First-principles data

gas-phase abstraction Sc(Me-amd)3 + H → Sc(CH3NC(CH3)NCH2)(Me-amd)2 + H2, Me-amd: N,N'-dimethylacetamidinate / ωB97M-V//ωB97X-D3(BJ) / Eckart tunneling factor at the highest transition state (100 °C): 1.5 / Eckart tunneling factor at the highest transition state (200 °C): 1.3 / Eckart tunneling factor at the highest transition state (300 °C): 1.2 / Eckart tunneling factor at the highest transition state (400 °C): 1.1
gas-phase N2H4 activation by Rh(CH2CHCH2)(CO)2 through oxidative addition to yield Rh(CH2CHCH2)(NH2)2(CO)2 / ωB97M-V//ωB97X-D3(BJ) (remark: spin-contaminated) / Eckart tunneling factor at the highest transition state (100 °C): 1.5 / Eckart tunneling factor at the highest transition state (200 °C): 1.3 / Eckart tunneling factor at the highest transition state (300 °C): 1.2 / Eckart tunneling factor at the highest transition state (400 °C): 1.1
the gas-phase abstraction Pt(CH3)2(cod) + NH2 → Pt(cyclo[CH2CH2CHCHCH2CHCHCH])(CH3)2 + NH3, cod: 1,5-cyclooctadiene / ωB97M-V//ωB97X-D3(BJ) / Eckart tunneling factor at the highest transition state (100 °C): 4.2 / Eckart tunneling factor at the highest transition state (200 °C): 2.5 / Eckart tunneling factor at the highest transition state (300 °C): 1.9 / Eckart tunneling factor at the highest transition state (400 °C): 1.6
gas-phase silylation Pt(MeCp)(CH3)3 + Si2Cl6 → Pt(SiCl3)(MeCp)(CH3)2 + SiCl3CH3 / ωB97M-V//ωB97X-D3(BJ) / Eckart tunneling factor at the highest transition state (100 °C): 1 / Eckart tunneling factor at the highest transition state (200 °C): 1 / Eckart tunneling factor at the highest transition state (300 °C): 1 / Eckart tunneling factor at the highest transition state (400 °C): 1
the gas-phase protolysis RhCl(CO)2 + CH3CH2OH → Rh(CH3CH2O)(CO)2 + HCl / ωB97M-V//ωB97X-D3(BJ) / Eckart tunneling factor at the highest transition state (100 °C): 1 / Eckart tunneling factor at the highest transition state (200 °C): 1 / Eckart tunneling factor at the highest transition state (300 °C): 1 / Eckart tunneling factor at the highest transition state (400 °C): 1
the gas-phase protolysis InCp + PH3 → In(PH2) + CpH / ωB97M-V//ωB97X-D3(BJ) / Eckart tunneling factor at the highest transition state (100 °C): 3.4 / Eckart tunneling factor at the highest transition state (200 °C): 2.1 / Eckart tunneling factor at the highest transition state (300 °C): 1.6 / Eckart tunneling factor at the highest transition state (400 °C): 1.4
gas-phase protolysis Mo((CH3)3CN)2Cl2 + HI → Mo((CH3)3CN)2ClI + HCl / ωB97M-V//ωB97X-D3(BJ) / Eckart tunneling factor at the highest transition state (100 °C): 1.2 / Eckart tunneling factor at the highest transition state (200 °C): 1.1 / Eckart tunneling factor at the highest transition state (300 °C): 1.1 / Eckart tunneling factor at the highest transition state (400 °C): 1
gas-phase protolysis Rh(EtCp)(cod) + HCl → Rh(cod)Cl + EtCpH, EtCpH: 1-ethylcyclopentadiene, cod: 1,5-cyclooctadiene / ωB97M-V//ωB97X-D3(BJ) / Eckart tunneling factor at the highest transition state (100 °C): 1 / Eckart tunneling factor at the highest transition state (200 °C): 1 / Eckart tunneling factor at the highest transition state (300 °C): 1 / Eckart tunneling factor at the highest transition state (400 °C): 1
the gas-phase protolysis MoHCl3 + H2 → MoH2Cl2 + HCl / ωB97M-V//ωB97X-D3(BJ) / Eckart tunneling factor at the highest transition state (100 °C): 1.2 / Eckart tunneling factor at the highest transition state (200 °C): 1.1 / Eckart tunneling factor at the highest transition state (300 °C): 1.1 / Eckart tunneling factor at the highest transition state (400 °C): 1.1
gas-phase formation of Ta(NH2)4I and HI from Ta(NH2)3I2 and NH3 by protonolysis / ωB97M-V//ωB97X-D3(BJ) / Eckart tunneling factor at the highest transition state (100 °C): 1 / Eckart tunneling factor at the highest transition state (200 °C): 1 / Eckart tunneling factor at the highest transition state (300 °C): 1 / Eckart tunneling factor at the highest transition state (400 °C): 1
gas-phase protolysis Ru(Me-amd)2(CO)2 + CH3OH → Ru(Me-amd)(CH3O)(CO)2 + HMe-amd, HMe-amd: N,N'-dimethylacetamidine, Me-amd: N,N'-dimethylacetamidinate / ωB97M-V//ωB97X-D3(BJ) / Eckart tunneling factor at the highest transition state (100 °C): 1 / Eckart tunneling factor at the highest transition state (200 °C): 1 / Eckart tunneling factor at the highest transition state (300 °C): 1 / Eckart tunneling factor at the highest transition state (400 °C): 1
the gas-phase protolysis TaF5 + PH3 → Ta(PH2)F4 + HF / ωB97M-V//ωB97X-D3(BJ) / Eckart tunneling factor at the highest transition state (100 °C): 1 / Eckart tunneling factor at the highest transition state (200 °C): 1 / Eckart tunneling factor at the highest transition state (300 °C): 1 / Eckart tunneling factor at the highest transition state (400 °C): 1
gas-phase protolysis Cu(P(CH3)3)Cp + HCl → Cu(P(CH3)3)Cl + CpH / ωB97M-V//ωB97X-D3(BJ) / Eckart tunneling factor at the highest transition state (100 °C): 1 / Eckart tunneling factor at the highest transition state (200 °C): 1 / Eckart tunneling factor at the highest transition state (300 °C): 1 / Eckart tunneling factor at the highest transition state (400 °C): 1
the gas-phase protolysis Al(CH3)(OH)Cl + H2O → Al(OH)2Cl + CH4 / ωB97M-V//ωB97X-D3(BJ) / Eckart tunneling factor at the highest transition state (100 °C): 1 / Eckart tunneling factor at the highest transition state (200 °C): 1 / Eckart tunneling factor at the highest transition state (300 °C): 1 / Eckart tunneling factor at the highest transition state (400 °C): 1
gas-phase abstraction Ru(acac)3 + CH3 → Ru(CH3C(O)CHC(CH2)O)(acac)2 + CH4, acac: acetylacetonate / ωB97M-V//ωB97X-D3(BJ) / Eckart tunneling factor at the highest transition state (100 °C): 7.7 / Eckart tunneling factor at the highest transition state (200 °C): 3.3 / Eckart tunneling factor at the highest transition state (300 °C): 2.2 / Eckart tunneling factor at the highest transition state (400 °C): 1.8
gas-phase protolysis NiCp(NO) + HI → NiI(NO) + CpH / ωB97M-V//ωB97X-D3(BJ) (remark: spin-contaminated) / Eckart tunneling factor at the highest transition state (100 °C): 1.3 / Eckart tunneling factor at the highest transition state (200 °C): 1.2 / Eckart tunneling factor at the highest transition state (300 °C): 1.1 / Eckart tunneling factor at the highest transition state (400 °C): 1.1
gas-phase protolysis Rh(C2H4)2Cp + CH3C(O)OH → Rh(CH3C(O)O)(C2H4)2 + CpH / ωB97M-V//ωB97X-D3(BJ) / Eckart tunneling factor at the highest transition state (100 °C): 5.1 / Eckart tunneling factor at the highest transition state (200 °C): 2.6 / Eckart tunneling factor at the highest transition state (300 °C): 1.9 / Eckart tunneling factor at the highest transition state (400 °C): 1.6
gas-phase silylation NbH3Cp2 + SiH4 → NbH2(SiH3)Cp2 + H2 / ωB97M-V//ωB97X-D3(BJ) / Eckart tunneling factor at the highest transition state (100 °C): 4 / Eckart tunneling factor at the highest transition state (200 °C): 2.1 / Eckart tunneling factor at the highest transition state (300 °C): 1.6 / Eckart tunneling factor at the highest transition state (400 °C): 1.4
gas-phase reaction Al(CH3CH(CH3)O)(CH3)2 + CH3CH2OH → Al(CH3CH(CH3)O)(CH3CH2O)(CH3) + CH4 / ωB97M-V//ωB97X-D3(BJ) / Eckart tunneling factor at the highest transition state (100 °C): 1 / Eckart tunneling factor at the highest transition state (200 °C): 1 / Eckart tunneling factor at the highest transition state (300 °C): 1 / Eckart tunneling factor at the highest transition state (400 °C): 1
the gas-phase protolysis Rh(hfac)(CO)2 + HCl → RhCl(CO)2 + Hhfac, Hhfac: hexafluoroacetylacetone (enol), hfac: hexafluoroacetylacetonate / ωB97M-V//ωB97X-D3(BJ) / Eckart tunneling factor at the highest transition state (100 °C): 1 / Eckart tunneling factor at the highest transition state (200 °C): 1 / Eckart tunneling factor at the highest transition state (300 °C): 1 / Eckart tunneling factor at the highest transition state (400 °C): 1
abstraction reaction Cu(iPr-amd) + O -> Cu(CH3CH(CH3)NC(CH3)NC(CH3)CH3) + OH (gas phase), iPr-amd: N,N'-diisopropylacetamidinate / ωB97M-V//ωB97X-D3(BJ) / Eckart tunneling factor at the highest transition state (100 °C): 1 / Eckart tunneling factor at the highest transition state (200 °C): 1 / Eckart tunneling factor at the highest transition state (300 °C): 1 / Eckart tunneling factor at the highest transition state (400 °C): 1
the gas-phase abstraction Co(acac)2 + OH → Co(CH3C(O)CHC(CH2)O)(acac) + H2O, acac: acetylacetonate / ωB97M-V//ωB97X-D3(BJ) / Eckart tunneling factor at the highest transition state (100 °C): 0.95 / Eckart tunneling factor at the highest transition state (200 °C): 0.93 / Eckart tunneling factor at the highest transition state (300 °C): 0.92 / Eckart tunneling factor at the highest transition state (400 °C): 0.91
gas-phase formation of NbF2I3 and HF from NbF3I2 and HI by protonolysis / ωB97M-V//ωB97X-D3(BJ) / Eckart tunneling factor at the highest transition state (100 °C): 1.6 / Eckart tunneling factor at the highest transition state (200 °C): 1.3 / Eckart tunneling factor at the highest transition state (300 °C): 1.2 / Eckart tunneling factor at the highest transition state (400 °C): 1.2
the gas-phase abstraction W((CH3)3CN)2(N(CH3)2)2 + H → W(CH3C(CH2)(CH3)N)((CH3)3CN)(N(CH3)2)2 + H2 / ωB97M-V//ωB97X-D3(BJ) / Eckart tunneling factor at the highest transition state (100 °C): 3.5 / Eckart tunneling factor at the highest transition state (200 °C): 2.1 / Eckart tunneling factor at the highest transition state (300 °C): 1.7 / Eckart tunneling factor at the highest transition state (400 °C): 1.5
oxidative addition of CH3CH2I at the Ir centre of Ir(Me-amd)(CO) in the gas phase to yield Ir(Me-amd)(C2H5)I(CO), Me-amd: N,N'-dimethylacetamidinate / ωB97M-V//ωB97X-D3(BJ) / Eckart tunneling factor at the highest transition state (100 °C): 1 / Eckart tunneling factor at the highest transition state (200 °C): 1 / Eckart tunneling factor at the highest transition state (300 °C): 1 / Eckart tunneling factor at the highest transition state (400 °C): 1
the gas-phase protolysis Ta(CH3O)3F2 + CH3OH → Ta(CH3O)4F + HF / ωB97M-V//ωB97X-D3(BJ) / Eckart tunneling factor at the highest transition state (100 °C): 1 / Eckart tunneling factor at the highest transition state (200 °C): 1 / Eckart tunneling factor at the highest transition state (300 °C): 1 / Eckart tunneling factor at the highest transition state (400 °C): 1
vapor-phase ligand metathesis of Pt(CH3)Cl(CO)2 with Al(CH3)3 giving Pt(CH3)2(CO)2 and Al(CH3)2Cl / ωB97M-V//ωB97X-D3(BJ) / Eckart tunneling factor at the highest transition state (100 °C): 1 / Eckart tunneling factor at the highest transition state (200 °C): 1 / Eckart tunneling factor at the highest transition state (300 °C): 1 / Eckart tunneling factor at the highest transition state (400 °C): 1
gas-phase formation of NbCl2I3 and HCl from NbCl3I2 and HI by protonolysis / ωB97M-V//ωB97X-D3(BJ) / Eckart tunneling factor at the highest transition state (100 °C): 1.3 / Eckart tunneling factor at the highest transition state (200 °C): 1.2 / Eckart tunneling factor at the highest transition state (300 °C): 1.1 / Eckart tunneling factor at the highest transition state (400 °C): 1.1
the gas-phase ligand exchange ScBr3 + SiCl(CH3)3 → ScBr2Cl + SiBr(CH3)3 / ωB97M-V//ωB97X-D3(BJ) / Eckart tunneling factor at the highest transition state (100 °C): 1 / Eckart tunneling factor at the highest transition state (200 °C): 1 / Eckart tunneling factor at the highest transition state (300 °C): 1 / Eckart tunneling factor at the highest transition state (400 °C): 1
the gas-phase oxidative addition Rh(CH2CHCH2)(CO) + CH3OH → RhH(CH2CHCH2)(CH3O)(CO) / ωB97M-V//ωB97X-D3(BJ) / Eckart tunneling factor at the highest transition state (100 °C): 1.9 / Eckart tunneling factor at the highest transition state (200 °C): 1.5 / Eckart tunneling factor at the highest transition state (300 °C): 1.3 / Eckart tunneling factor at the highest transition state (400 °C): 1.2
gas-phase insertion Ti(N(CH3)2)2Cl2 + SiF2 → Ti(N(CH3)2)2(SiClF2)Cl / ωB97M-V//ωB97X-D3(BJ) / Eckart tunneling factor at the highest transition state (100 °C): 1 / Eckart tunneling factor at the highest transition state (200 °C): 1 / Eckart tunneling factor at the highest transition state (300 °C): 1 / Eckart tunneling factor at the highest transition state (400 °C): 1
gas-phase formation of WO(OH)3Cl and HCl from WO(OH)2Cl2 and H2O by protonolysis / ωB97M-V//ωB97X-D3(BJ) / Eckart tunneling factor at the highest transition state (100 °C): 1 / Eckart tunneling factor at the highest transition state (200 °C): 1 / Eckart tunneling factor at the highest transition state (300 °C): 1 / Eckart tunneling factor at the highest transition state (400 °C): 1